{"formula": "substitutional Mn (for Al) at the Al₃Sc(111)/Si-terminated cubic SiC(111) (3C) coincidence interface", "case": "substituting at the Al site of greatest compression, areal density one solute per 1.16 nm², 4:13 cell matching, rotation angle 13.9°, SiC in-plane strains of 4.1% and 4.1%", "xc": "r²SCAN", "remark": "not checked against measurements; an idealized interface, with no sites tried inside the SiC", "segregation energy from a substitutional site in bulk Al3Sc (negative if bound) [eV]": 0.13}
{"formula": "Ni substituting for Al at the coincidence interface of Al3Sc(111) with two sheets of graphene", "case": "substituting on the most open Al site, one solute atom per 0.87 nm², matched at 3:16 surface cells, rotated by 30°, graphene strained by 1.8% and 1.8%", "xc": "r2SCAN+rVV10", "remark": "not checked against measurements; an idealized interface, with no sites tried inside the graphene", "segregation energy from a substitutional site in bulk Al3Sc (negative if bound) [eV]": 0.71}
{"formula": "Ru substituting for Al at the coincidence interface of Al3Sc(111) with Ti-terminated TiN(111)", "case": "substituting for Al 3.6 Å from the interface plane, one solute atom per 0.87 nm², matched at 1:4 surface cells, rotated by 0°, TiN strained by -3.4% and -3.4%", "xc": "r²SCAN", "remark": "not checked against measurements; an idealized interface, with no sites tried inside the TiN", "segregation energy from a substitutional site in bulk Al3Sc (negative if bound) [eV]": 0.27}
{"formula": "Mn on the Sc site at the coincidence interface between Al₃Sc(111) and Ta-terminated TaN(0001) in the WC structure", "case": "Γ = 1/0.87 atoms/nm², 1:4 interface supercell, twisted by 0°, TaN lattice strained -1.6% and -1.6%", "xc": "RPBE", "remark": "not checked against measurements; an idealized interface, with no sites tried inside the TaN", "segregation energy from a substitutional site in bulk Al3Sc (negative if bound) (most stable site) [eV]": -0.53}